γ′-trinickel aluminide (Pm-3m, cubic) (+1.6% uniaxial deformation along [111], cell otherwise fixed) was studied in PET-OMat-S (machine-learned potential), where its strain energy E_s equals 3.051 meV/atom and its σ_uniaxial (tensile > 0) equals 5.322 GPa. Within LDA, CaMgCo4 (F-43m, cubic) ([001] axis strained uniaxially by +1.5%) is found to have a strain energy E_s of 0.678 meV/atom and a σ_uniaxial (tensile > 0) of 1.513 GPa. Within r2SCAN, As4Te3 (R-3m) (-0.8% biaxial strain in the (0001) plane) is found to have a strain energy E_s of 0.867 meV/atom and an average in-plane stress (tensile positive) of -0.648 GPa. Within MACE-MPA-0 (machine-learned potential), Zr2N2Te (P-3m1) (+1.5% uniaxial strain along [11-20], other dimensions held) is found to have a strain energy E_s of 2.586 meV/atom and a σ_uniaxial (tensile > 0) of 3.208 GPa. Within r2SCAN+SOC, SnHg3S4 (P-43m, cubic) ((001) in-plane biaxial strain of -1%) is found to have a strain energy E_s of 0.538 meV/atom and an average in-plane stress (tensile positive) of -0.314 GPa. AuCu (Pm-3m, cubic) ((001) in-plane biaxial strain of +1.2%) was studied in EAM (force field), where its strain energy E_s equals -0.102 meV/atom and its average in-plane stress (tensile positive) equals -0.277 GPa. Within MACE-MPA-0 (machine-learned potential), CrRhPtPd (P4mm, tetragonal) ((100) in-plane biaxial strain of +3%) is found to have a strain energy E_s of 32.67 meV/atom and an average in-plane stress (tensile positive) of 11.47 GPa. wurtzite AlAs (P63mc) (+2% uniaxial strain along [0001], other dimensions held) was studied in GFN1-xTB (tight binding), where its strain energy E_s equals 3.492 meV/atom and its σ_uniaxial (tensile > 0) equals 2.533 GPa. Within PET-MAD-S 1.6 (machine-learned potential), TiCuB (P-3m1, trigonal) ((0001) in-plane biaxial strain of +1.5%) is found to have a strain energy E_s of 4.393 meV/atom and an average in-plane stress (tensile positive) of 3.948 GPa. Within PET-OMat-S (machine-learned potential), lithium niobate-type zinc metagermanate ((11-20) in-plane biaxial strain of -2.4%) is found to have a strain energy E_s of 12.36 meV/atom and an average in-plane stress (tensile positive) of -8.822 GPa. Within HSE06, In7Pb5 (Pmm2, orthorhombic) ((001) in-plane biaxial strain of +0.75%) (remark: doubtful) is found to have a strain energy E_s of 0.488 meV/atom. Within r2SCAN, 2H-silver aluminum oxide (sheared by +2.4% between the [11-20] and [1-100] axes) is found to have a strain energy E_s of 2.279 meV/atom and a τ of 2.756 GPa.